[r²SCAN on r²SCAN+rVV10 geometries] clean Ge(100)-p(2×2) with buckled dimers, Hf atom (in C6H18HfN3; bonded to 3 N, and to 2 Ge of the surface) of the adsorbed product of the step Hf(NMe2)4 → Hf(NMe2)3* + NMe2*, surface coverage 0.78 nm⁻² (remark: the product may have lower forms; less sure, as electrons probably drifted into a level that the hole pulls down): final-state partial charge on Hf from Bader analysis, including the charge of the core hole = 1.93 e, number of electrons gained by the adsorbate on core-hole formation from Bader analysis, which overestimates the charge transfer = 0.65
[optB88-vdW//rev-vdW-DF2] SiH adsorbed on the Si-terminated HfSi(210) surface (b < c < a) (remark: the same calculation in rev-vdW-DF2 missed its lab check): formation energy relative to SiH4(g) and H2(g) = -0.14 eV
[transition-state theory on ωB97M-V//r²SCAN+rVV10] hydroxylated monoclinic ZrO2(-111), with 4.5 bridging OH per nm², H2 adsorbed on a full inhibitor layer of butanal (bound by butanal + H* → C4H9O*; 3.0 per nm²), 1.33 nm² cell, gas at 10 Pa (remark: r2SCAN+rVV10 missed its lab check on layers' densities and losses; the reference surface relaxed to a lower form): log10 of the equilibrium fractional coverage of the molecular (non-dissociated) precursor state at 250 °C, ignoring its reactions = -7.8
[RPBE on r²SCAN geometries] Ta4N3 (I4/mmm), Al migration by the interstitial mechanism, an ordered alloy (remark: not checked against measurements): E_m in the (001) plane = 2.89 eV, upper bound on the migration barrier for three-dimensional diffusion = 3.92 eV, solution energy at the highest saddle point, relative to bulk Al = 8.54 eV